DFT results

Crystal, Space group, System, Theory, Result
K₂NiO₂, No. 71, -, DFT (PBE), density 3.66 g/cm³; energy above competing phases 92 meV/atom; cohesive energy 3.63 eV/atom
Cu2S3, P-1, -, DFT (PBE), calculated band gap 0.0 eV
K5As2O4(N3)3, P1, -, hybrid DFT (HSE06), calculated least direct gap 5.42 eV
C2H4O2Se2, P21, -, r²SCAN+D4, volume 16 Å³ per atom
WRh₆Pt₂Zn, No. 12, -, DFT (r2SCAN), bulk modulus 262 GPa
Rb₃Na₂Ni₂F₁₂, No. 8, -, r²SCAN+U, volume 15 Å³ per atom
K2Al2As2O7, R-3m, -, r²SCAN+rVV10, volume 16 Å³ per atom
WIBr2, Cmcm, -, r²SCAN+U, density 5.46 g/cm³
NiFeO(AsO₄), No. 2, -, r²SCAN+U, formation energy -1.5 eV per atom
CdGaAlS₄, No. 82, -, "an optimally tuned hybrid (PBE-based, with a spin-orbit correction)", "calculated excess of the least direct gap over the band gap, by the optimally tuned hybrid 0.00 eV"
SrNb2O6, Amm2, element: Li, derived from the filling of voids (a learned potential's choice of filling), capacity on filling it with Li 71 mAh/g
W8AlGe, P4mm, -, DFT (PBE), volume 16 Å³ per atom
LiYSF₂, No. 63, -, DFT (r2SCAN), magnetic moment 0.0 μB per atom
BaCu₂SnS₄ (copper barium tin sulfide), No. 40, -, r²SCAN+rVV10, magnetic moment 0.0 μB per atom
MgMn₂Co₄Zn, No. 123, -, DFT (r2SCAN), magnetic moment 1.4 μB per atom
Sr₅Fe₆O₁₈, No. 187, -, DFT (r2SCAN), magnetic moment 0.0 μB per atom
Li₃Cu₅GaGe₃, No. 44, -, DFT (r2SCAN), formation energy -0.1 eV per atom
CaMg₂Mn₆P₆, No. 148, -, r²SCAN+rVV10, largest atomic moment 3.78 μB; magnetisation 0.00 T; lead of parallel spins over the best other order -433 meV per magnetic atom
AgFeF₄, No. 63, -, r²SCAN+U, largest atomic moment 4.03 μB; magnetisation 0.00 T; lead of parallel spins over the best other order -93 meV per magnetic atom
LiV₄O₈, No. 9, -, r²SCAN+U, formation energy -2.4 eV per atom
NaBaSb, No. 194, -, HSEsol, magnetic moment 0.0 μB per atom
BaNi₂Ge₂, No. 139, -, r²SCAN+rVV10, formation energy -0.5 eV per atom
Cs₂WO₄ (cesium tungstate), No. 12, -, r²SCAN+rVV10, volume 22 Å³ per atom
BaNi3Zn2Si3, Cmcm, -, r²SCAN+rVV10, volume 16 Å³ per atom
Sr₃Co₂O₆, No. 12, -, r²SCAN+U, density 5.29 g/cm³; energy above competing phases 19 meV/atom
V₃O₂F₄, No. 5, -, r²SCAN+rVV10, density 4.31 g/cm³; energy above competing phases 0 meV/atom; cohesive energy 5.69 eV/atom; states at Fermi level 0.11 per eV per atom
NaMnF₄, No. 35, -, r²SCAN+U, density 3.27 g/cm³; energy above competing phases 36 meV/atom
Th2Ni17-type Y₂Co₁₇, -, -, DFT (r2SCAN), volume 13 Å³ per atom
LaTe₂S, No. 63, -, rev-vdW-DF2, density 6.20 g/cm³; energy above competing phases -10 meV/atom; states at Fermi level 0.18 per eV per atom
CrSeCl, No. 59, -, DFT (r2SCAN), volume 23 Å³ per atom
YMoIBr₅, No. 22, -, hybrid DFT (HSE06), calculated least direct gap 3.32 eV
KNa₂Cu₃As₂, No. 166, -, DFT (PBE), volume 21 Å³ per atom